DFT results

When an O atom (bonded to 4 Zn; 2.81 Å from the defect) at an O vacancy (charge 0; the missing O was bonded to 1 Ga and 3 Zn; nearest metals Zn at 1.5 Å, Zn at 1.6 Å, Zn at 1.6 Å, Ga at 2.6 Å and Zn at 3.2 Å) in amorphous Ga-Zn oxide (Ga:Zn = 1:5) is calculated with LAK on r2SCAN geometries (remark: such values missed their lab check; a learned potential made the glass), the ¹⁷O quadrupolar coupling constant C_Q is 1.30 MHz.